Simulation summary

At the PBE level, tetragonal TbMnIrAs2 (P4/nmm) (remark: 4f levels left out) shows a computed gap between filled and empty bands at the mesh's k-points, which can be wider than the band gap (0 if under 0.1 eV) of 0.00 eV.

According to r2SCAN, orthorhombic La4CuCoO8 (Cmmm) has a computed gap between filled and empty bands at the mesh's k-points, which can be wider than the band gap (0 if under 0.1 eV) of 0.00 eV.